DFT results

| Formula | Space group | System | Functional | Remark | Result |
|---|---|---|---|---|---|
| α-Al2O3 | - | point defect C_Al, net spin 1 μB at charge 0 and 0 μB at charge -1 | r²SCAN | it has rearranged away from the named sites; such values missed their lab check | PL band width W(0 K) for hole capture by the -1 state 0.88 eV |
| monoclinic HfO2 | - | N_O-N_O, on the O site with 4 Hf neighbours at a mean 2.20 Å and the O site with 4 Hf neighbours at a mean 2.20 Å, net spin 1 μB at charge -1 and 0 μB at charge -2, in a metastable form at charge -2 | DD-r2SCAN | one charge is never the lowest (negative U); the pair isn't bound at some charges; such values missed their lab check | PL FWHM (0 K, electron capture, initial charge -1) 0.54 eV |
| cubic Y2O3 | Ia-3 | Co on Y's site, on the Y site with 6 O neighbours at a mean 2.28 Å, net spin 6 μB at charge +2 and 5 μB at charge +1, in a metastable form at charge +1 | HISS | the same atoms are lower as another defect; the spin is unsure; a lower electronic state was found; such values missed their lab check | PL FWHM (0 K, electron capture, initial charge +2) 0.57 eV |
| ordered Hf0.5Zr0.5O2 | Pc | point defect O_i, net spin 1 μB at charge +1 and 0 μB at charge 0 | DD-r2SCAN | one charge is never the lowest (negative U); such values missed their lab check | PL FWHM (0 K, electron capture, initial charge +1) 0.59 eV |
| zincblende GaP | F-43m | point defect P_i, net spin 1 μB at charge 0 and 0 μB at charge -1 | HISS | such values missed their lab check | PL band width W(0 K) for hole capture by the -1 state 0.13 eV |
| 4H-SiC | - | N_C-N_i, on the hexagonal site of C, net spin 1 μB at charge +1 and 0 μB at charge 0, in a metastable form at charge +1 | DD-r2SCAN | such values missed their lab check | PL FWHM (0 K, electron capture, initial charge +1) 0.48 eV |
| wurtzite ZnO | - | Si_Zn-V_O, net spin 1 μB at charge +3 and 0 μB at charge +2 | HISS | one charge is never the lowest (negative U); the pair isn't bound at some charges; such values missed their lab check | PL FWHM (0 K, electron capture, initial charge +3) 0.35 eV; PL band width W(0 K) for hole capture by the +2 state 0.44 eV |
| diamond cubic Si | - | F_i-O_i, net spin 1 μB at charge 0 and 0 μB at charge -1, in a metastable form at charge -1 | HISS | one charge is never the lowest (negative U); one charge would lose its carrier to a band; such values missed their lab check | PL band width W(0 K) for hole capture by the -1 state 0.17 eV |
| rutile GeO2 | P42/mnm | Os on Ge's site, net spin 2 μB at charge 0 and 1 μB at charge -1 | r²SCAN | one charge would lose its carrier to a band; such values missed their lab check | PL band width W(0 K) for hole capture by the -1 state 0.56 eV |
| cubic BAs | - | point defect Bi_B, net spin 1 μB at charge +1 and 0 μB at charge 0 | DD-r2SCAN | such values missed their lab check | PL FWHM (0 K, electron capture, initial charge +1) 0.03 eV; PL band width W(0 K) for hole capture by the 0 state 0.12 eV |
| rutile TiO2 | - | point defect Au_Ti, net spin 1 μB at charge 0 and 0 μB at charge -1, in a metastable form at charge 0 and -1 | HSE06 | one charge is never the lowest (negative U); depends on the cell's size; a lower state was found; such values missed their lab check | PL FWHM (0 K, electron capture, initial charge 0) 0.49 eV |
| wurtzite GaN | - | Al_Ga-V_N, net spin 1 μB at charge +2 and 0 μB at charge +1 | HSE06 | one charge is never the lowest (negative U); the pair isn't bound at some charges; such values missed their lab check | PL FWHM (0 K, electron capture, initial charge +2) 0.43 eV |
| hexagonal La2O3 | - | point defect F_O, on the O site with 6 La neighbours at a mean 2.73 Å, net spin 1 μB at charge 0 and 0 μB at charge -1, in a metastable form at charge -1 | r²SCAN | one charge would lose its carrier to a band; the host also self-traps holes; such values missed their lab check | PL band width W(0 K) for hole capture by the -1 state 0.39 eV |
| rhombohedral lanthanum aluminum oxide | R-3c | Bi-for-Al substitution, net spin 1 μB at charge +1 and 0 μB at charge 0 | HISS | one charge is never the lowest (negative U); such values missed their lab check | PL FWHM (0 K, electron capture, initial charge +1) 0.45 eV; PL band width W(0 K) for hole capture by the 0 state 0.51 eV |
| wurtzite AlN | P6_3mc | point defect Tc_Al, net spin 1 μB at charge +1 and 0 μB at charge 0 | HSE06 | such values missed their lab check | PL FWHM (0 K, electron capture, initial charge +1) 0.49 eV; PL band width W(0 K) for hole capture by the 0 state 0.50 eV |
| monoclinic ZrO2 | P21/c | As on O's site, on the O site with 3 Zr neighbours at a mean 2.09 Å, net spin 0 μB at charge +5 and 1 μB at charge +4, in a metastable form at charge +4 | r²SCAN | it has rearranged away from the named sites; one charge is never the lowest (negative U); such values missed their lab check | PL FWHM (0 K, electron capture, initial charge +5) 0.39 eV |
| cubic BN | - | point defect Fe_B, net spin 0 μB at charge +1 and 1 μB at charge 0, in a metastable form at charge 0 | HSE06 | a lower electronic state was found; such values missed their lab check | PL FWHM (0 K, electron capture, initial charge +1) 0.52 eV; PL band width W(0 K) for hole capture by the 0 state 0.54 eV |
| α-quartz SiO2 | - | C_O-F_O, net spin 1 μB at charge 0 and 0 μB at charge -1 | HISS | such values missed their lab check | PL FWHM (0 K, electron capture, initial charge 0) 0.70 eV; PL band width W(0 K) for hole capture by the -1 state 0.71 eV |
| zircon-type HfSiO4 | - | point defect Y_Hf, net spin 1 μB at charge 0 and 0 μB at charge -1 | DD-r2SCAN | such values missed their lab check | PL FWHM (0 K, electron capture, initial charge 0) 0.64 eV |
| beta-Ga2O3 | C2/m | Zr_Ga-V_Ga, on the Ga site with 4 O neighbours at a mean 1.84 Å and the Ga site with 6 O neighbours at a mean 2.00 Å, net spin 1 μB at charge -1 and 0 μB at charge -2, in a metastable form at charge -1 and -2 | HSE06 | one charge is never the lowest (negative U); such values missed their lab check | PL FWHM (0 K, electron capture, initial charge -1) 0.58 eV |
| rocksalt MgO | - | point defect Pd_Mg, net spin 0 μB at charge +2 and 1 μB at charge +1 | DD-r2SCAN | such values missed their lab check | PL band width W(0 K) for hole capture by the +1 state 0.74 eV |
| bixbyite In2O3 | Ia-3 | Zn on In's site next to a vacancy of In, on the In site with 6 O neighbours at a mean 2.18 Å and the In site with 6 O neighbours at a mean 2.19 Å, net spin 3 μB at charge +1 and 2 μB at charge 0 | HSE06 | the same atoms are lower as another defect; the spin is unsure; such values missed their lab check | PL FWHM (0 K, electron capture, initial charge +1) 0.47 eV |
| zinc-blende CdTe | F-43m | Ge on Cd's site, net spin 1 μB at charge +1 and 0 μB at charge 0 | DD-r2SCAN | such values missed their lab check | PL FWHM (0 K, electron capture, initial charge +1) 0.15 eV; PL band width W(0 K) for hole capture by the 0 state 0.14 eV |
| antiferrodistortive SrTiO3 | - | point defect Os_Ti, net spin 2 μB at charge 0 and 1 μB at charge -1 | HISS | depends on the cell's size; may include a distortion of the host itself; such values missed their lab check | PL band width W(0 K) for hole capture by the -1 state 0.51 eV |
| sphalerite ZnSe | - | point defect Sn_Zn, net spin 1 μB at charge +1 and 0 μB at charge 0 | r²SCAN | such values missed their lab check | PL FWHM (0 K, electron capture, initial charge +1) 0.20 eV; PL band width W(0 K) for hole capture by the 0 state 0.19 eV |
| zincblende Si0.5Ge0.5 | - | point defect Au_Si, an ordered alloy, net spin 2 μB at charge +1 and 1 μB at charge 0 | r²SCAN | the spin is unsure; a lower electronic state was found; such values missed their lab check | PL FWHM (0 K, electron capture, initial charge +1) 0.05 eV |
| zincblende GaAs | - | point defect Sb_Ga, net spin 1 μB at charge +1 and 0 μB at charge 0 | HISS | such values missed their lab check | PL FWHM (0 K, electron capture, initial charge +1) 0.09 eV; PL band width W(0 K) for hole capture by the 0 state 0.12 eV |
| Ge-I | - | Si_Ge-V_Ge, net spin 2 μB at charge -2 and 1 μB at charge -3 | HISS | the spin is unsure; the pair isn't bound at some charges; such values missed their lab check | PL FWHM (0 K, electron capture, initial charge -2) 0.10 eV; PL band width W(0 K) for hole capture by the -3 state 0.05 eV |